Calculated properties

ωB97M-V/SMD//B3LYP-D4 run on intermediate in the aqueous oxidation of the Si-Si bond of Si(SiH3)2(OH)-SiH3 (a cluster model of silicon) by HO2⁻, 6 further explicit waters, etchant at 1 mol/L, multistep oxidation; at this point: adduct finished: Si-Si Wiberg bond order (bond to the leaving group) = 0.93, intrinsic atomic orbital charge on the central Si = 0.70 e, intrinsic atomic orbital charge on the leaving Si = 0.32 e
ωB97M-V/SMD//B3LYP-D4 run on first intermediate in the aqueous cleavage of the Si-Si bond of SiH(OSiH3)2-SiH3 (a cluster model of silicon's native oxide) by water, 3 further explicit waters, in pure water, associative path; at this point: adduct finished: Si-Si Wiberg bond order (bond to the leaving group) = 0.90, intrinsic atomic orbital charge on the central Si = 1.23 e, intrinsic atomic orbital charge on the leaving Si = 0.29 e
ωB97M-V/SMD//B3LYP-D4 run on transition state in the aqueous cleavage of the Si-Si bond of SiH2(OH)-SiH2CH3 (a cluster model of carbon-doped silicon) by water, 3 further explicit waters, in pure water, direct path with no adduct; at this point: Si-O forms, Si-Si breaks and 4 H transfers finished: Si-Si Wiberg bond order (bond to the leaving group) = 0.24, intrinsic atomic orbital charge on the central Si = 1.31 e, intrinsic atomic orbital charge on the leaving Si = 0.02 e, Si-O Wiberg bond order (forming bond) = 0.64
ωB97M-V/SMD//B3LYP-D4 run on first transition state in the aqueous oxidation of the Si-Si bond of SiH2(OH)-Si(SiH3)(GeH3)2 (a cluster model of SiGe) by H2O2, 3 further explicit waters, etchant at 1 mol/L, multistep oxidation; at this point: Si-O forms and 2 H transfers finished: Si-Si Wiberg bond order (bond to the leaving group) = 0.88, intrinsic atomic orbital charge on the central Si = 0.92 e, intrinsic atomic orbital charge on the leaving Si = -0.16 e, Si-O Wiberg bond order (forming bond) = 0.43
ωB97M-V/SMD//B3LYP-D4 run on second transition state in the aqueous cleavage of the Si-Si bond of Si(OH)2F-SiH3 (a cluster model of silicon) by HF2⁻, 3 further explicit waters, etchant at 1 mol/L, associative path; at this point: Si-Si breaks finished: Si-Si Wiberg bond order (bond to the leaving group) = 0.22, intrinsic atomic orbital charge on the central Si = 1.97 e, intrinsic atomic orbital charge on the leaving Si = -0.26 e
ωB97M-V/SMD//B3LYP-D4 run on first transition state in the aqueous oxidation of the Si-Si bond of Si(OH)3-SiH3 (a cluster model of silicon) by H2O2 with NH3, 3 further explicit waters, etchant at 1 mol/L, its parts already together, multistep oxidation; at this point: Si-O forms finished: Si-Si Wiberg bond order (bond to the leaving group) = 0.89, intrinsic atomic orbital charge on the central Si = 1.51 e, intrinsic atomic orbital charge on the leaving Si = 0.30 e, Si-O Wiberg bond order (forming bond) = 0.21
ωB97M-V/SMD//B3LYP-D4 run on the first intermediate in the aqueous cleavage of the Si-Si bond of Si(OH)2-Si on an edge of a ten-atom cage cut from silicon and capped with H, as on a (100) face (a cluster model of silicon) by OH⁻, 3 further explicit waters, etchant at 1 mol/L, associative path; at this point: adduct finished: Si-Si Wiberg bond order (bond to the leaving group) = 0.82, intrinsic atomic orbital charge on the central Si = 1.29 e, intrinsic atomic orbital charge on the leaving Si = -0.09 e
ωB97M-V/SMD//B3LYP-D4 run on first transition state in the aqueous cleavage of the Si-Si bond of SiH(SiH3)2-SiH3 (a cluster model of silicon) by two HF, 3 further explicit waters, etchant at 1 mol/L, its parts already together, associative path; at this point: Si-F forms and 2 H transfers finished: Si-Si Wiberg bond order (bond to the leaving group) = 0.98, intrinsic atomic orbital charge on the central Si = 0.26 e, intrinsic atomic orbital charge on the leaving Si = 0.38 e, Si-F Wiberg bond order (forming bond) = 0.18
ωB97M-V/SMD//B3LYP-D4 run on first transition state in the aqueous cleavage of the Si-Si bond of Si(SiH3)(OH)2-SiH3 (a cluster model of silicon) by water (helped by HF), 3 further explicit waters, etchant at 1 mol/L, direct path with no adduct; at this point: Si-O forms, Si-Si breaks and H transfer finished: Si-Si Wiberg bond order (bond to the leaving group) = 0.27, intrinsic atomic orbital charge on the central Si = 1.43 e, intrinsic atomic orbital charge on the leaving Si = -0.21 e, Si-O Wiberg bond order (forming bond) = 0.63
ωB97M-V/SMD//B3LYP-D4 run on first transition state in the aqueous oxidation of the Si-Si bond of Si(SiH3)2(OH)-SiH3 (a cluster model of silicon) by HO2⁻, 3 further explicit waters, etchant at 1 mol/L, multistep oxidation; at this point: Si-O forms finished: Si-Si Wiberg bond order (bond to the leaving group) = 0.89, intrinsic atomic orbital charge on the central Si = 0.60 e, intrinsic atomic orbital charge on the leaving Si = 0.28 e, Si-O Wiberg bond order (forming bond) = 0.19
ωB97M-V/SMD//B3LYP-D4 run on second intermediate in the aqueous cleavage of the Si-Si bond of SiH2(OH)-Si(SiH3)2GeH3 (a cluster model of SiGe) by HF2⁻, 3 further explicit waters, etchant at 1 mol/L, associative path; at this point: adduct finished: Si-Si Wiberg bond order (bond to the leaving group) = 0.93, intrinsic atomic orbital charge on the central Si = 0.95 e, intrinsic atomic orbital charge on the leaving Si = -0.19 e, Si-F Wiberg bond order (new bond) = 0.45
ωB97M-V/SMD//B3LYP-D4 run on second transition state in the aqueous oxidation of the Si-Si bond of Si(SiH3)F2-SiH3 (a cluster model of silicon) by Cl2, 3 further explicit waters, etchant at 1 mol/L, multistep oxidation; at this point: Si-Cl forms, Si-Si breaks and Cl-Cl breaks finished: Si-Si Wiberg bond order (bond to the leaving group) = 0.83, intrinsic atomic orbital charge on the central Si = 1.19 e, intrinsic atomic orbital charge on the leaving Si = 0.26 e
ωB97M-V/SMD//B3LYP-D4 run on the first transition state in the aqueous cleavage of the Si-Si bond of Si(SiH3)F2-SiH3 (a cluster model of silicon) by OH⁻ with N(CH3)4⁺, 3 further explicit waters, etchant at 1 mol/L, its parts already together, associative path; at this point: Si-O forms and 2 H transfers finished: Si-Si Wiberg bond order (bond to the leaving group) = 0.94, intrinsic atomic orbital charge on the central Si = 1.15 e, intrinsic atomic orbital charge on the leaving Si = 0.33 e, Si-O Wiberg bond order (forming bond) = 0.21
ωB97M-V/SMD//B3LYP-D4 run on first transition state in the aqueous cleavage of the Si-Si bond of SiH(SiH3)2-SiH3 (a cluster model of silicon) by HF2⁻ with NH4⁺, 3 further explicit waters, etchant at 1 mol/L, its parts already together, associative path; at this point: Si-F forms finished: Si-Si Wiberg bond order (bond to the leaving group) = 0.89, intrinsic atomic orbital charge on the central Si = 0.24 e, intrinsic atomic orbital charge on the leaving Si = 0.25 e, Si-F Wiberg bond order (forming bond) = 0.16
ωB97M-V/SMD//B3LYP-D4 run on the first transition state in the aqueous cleavage of the Si-Si bond of Si(SiH3)(PH2)(OH)-SiH3 (a cluster model of silicon with phosphorus) by HF, 3 further explicit waters, etchant at 1 mol/L, associative path; at this point: Si-F forms and 2 H transfers finished: Si-Si Wiberg bond order (bond to the leaving group) = 0.92, intrinsic atomic orbital charge on the central Si = 0.82 e, intrinsic atomic orbital charge on the leaving Si = 0.30 e, Si-F Wiberg bond order (forming bond) = 0.28